Computed values

RhGe<sub>2</sub> in No. 225 was studied in r2SCAN, where its mass density equals 8.082 g/cm^3, its average nearest-neighbor distance ⟨d<sub>NN</sub>⟩ equals 2.549 Å, its a equals 5.886 Å and its average nearest-neighbor distance at the 4-coordinate Ge site equals 2.549 Å.

Within r2SCAN, Ag<sub>4</sub>CuNCl<sub>2</sub> in No. 71 is found to have a mass density of 6.100 g/cm^3, an average nearest-neighbor distance ⟨d<sub>NN</sub>⟩ of 2.242 Å, an a of 3.629 Å, a unit cell dimension b of 6.248 Å, a lattice constant c of 13.93 Å and an average first-shell bond length around the Ag site of 2.227 Å.